Formula; Symmetry; Case; Functional; Remark; Result
pristine AlN (101̄0) facet; -; "Zr atom (in C9H17N2Zr; bonded to 2 N and 5 C, and to 2 N and Al of the surface) of reacted ZrCp(NMe2)3 (split into C9H17N2Zr (on Al and N) and C2H6N (on Al)), adsorbed at an areal density of 0.59/nm²"; r2SCAN on r2SCAN+rVV10 geometries; "other products may be lower; less sure, as electrons probably drifted into a level that the hole pulls down"; "Zr Bader charge (core-hole state, incl. hole charge) 2.12 e; change in adsorbate Bader electron population from the ground state to the core-hole state (overestimates electron transfer) 0.55"
Ta5N6; P63/mcm; added Zr atom, having taken the site of one Ta, which it pushed off; DFT-r2SCAN; -; "partial charge on zirconium from Bader analysis 2.25 e; local magnetic moment on Zr 0 Bohr magnetons; trace of the relaxation volume tensor 11.5 Å3; d_min(Zr-N) 2.12 Å"
zircon-type ZrSiO₄; -; yttrium-on-zirconium substitution (Y_Zr), charge -1, atom: Zr with 8 O at 2.10 to 2.34 Å, 3.6 Å from the defect; DFT-r2SCAN; -; "Zr Bader charge q (ground state) 2.75 e; Bader charge difference Δq of Zr (defective minus pristine crystal) 0.00 e"
monoclinic ZrO₂; P2₁/c; carbon-carbon pair (C_O–C_O), charge 0, on the O site with 4 Zr at 2.15 to 2.27 Å and the O site with 3 Zr at 2.05 to 2.16 Å, atom: Zr with 5 O at 2.03 to 2.45 Å and 2 C at 2.16 to 2.21 Å, 2.2 Å from the defect; DFT-r2SCAN; -; "Zr Bader charge q (ground state) 2.42 e; Bader charge difference Δq of Zr (defective minus pristine crystal) -0.24 e"
Ru₂Al₃; I4/mmm; vacancy-mediated migration of zirconium, on the Al sublattice, in a pair with one Al vacancy; DFT-r2SCAN; -; "QTAIM (Bader) net atomic charge of Zr at the saddle point 1.35 e; local magnetic moment on Zr in the transition state 0 Bohr magnetons; relaxation volume at the saddle point 3.6 Å3; minimum Zr-Ru distance at the transition state 2.58 Å; minimum Zr-Al distance at the transition state 2.72 Å"